DFT results

V_O near the SiO2/4H-SiC interface, polar (0001) and (000-1) faces, 3.5 Å into the amorphous SiO2 from interface 1, the Si face, (0001), of 4H-SiC against SiO2, total charge 0, reaction: Si-Si + NH3 → Si-NH2 + H-Si | HSE06 (remark: one path at one site in one model; the bonds that change differ from those named; not checked against measurements) | energy of the initial state relative to the neutral site alone and NH3 in the gas: -0.41 eV | energy of the final state relative to the neutral site alone and NH3 in the gas: -0.78 eV
a regular Si-O bond near the interface of SiO2 on Si0.5Ge0.5(001) strained to Si, 0.6 Å into the Si0.5Ge0.5 from interface 1, total charge 0, reaction: Si-O + NH3 → Si-NH2 + H-O | r2SCAN+rVV10 (remark: one path at one site in one model; the bonds that change differ from those named; not checked against measurements) | energy of the initial state relative to the neutral site alone and NH3 in the gas: 0.03 eV | energy of the final state relative to the neutral site alone and NH3 in the gas: 1.55 eV